First-principles data

Crystal  Symmetry  Case  Functional  Einstein frequency along the stiffest axis (all other atoms fixed) [cm⁻¹]  Einstein-oscillator wavenumber ν̃_E for one atom vibrating along its second-stiffest axis in an otherwise rigid lattice [cm⁻¹]  ν̃_E (softest axis, all other atoms fixed) [cm⁻¹]
alpha-quartz SiO2  #154  C–Ge defect pair (C_Si–Ge_Si), charge +1, C1 symmetry, atom: the defect's C, with 3 O as neighbours  r²SCAN  1307  1267  647